Computed values

Crystal & Symmetry & Case & Functional & Remark & Result \\
\hline
YNiC2 & #38 & - & GGA-PBEsol & - & computed energy gap 0.00 eV \\
TiSi2S6 & #162 & - & r2SCAN meta-GGA & - & E_form -0.76 eV atom⁻¹ \\
BaAs3 & #12 & biaxially strained by +1.6% in the (001) plane & HSE06 hybrid DFT & doubtful & computed energy gap 0.29 eV \\
Nb3Mo3AgAl & #146 & - & BEEF-vdW & - & mean atomic volume 16.8 Å³ per atom \\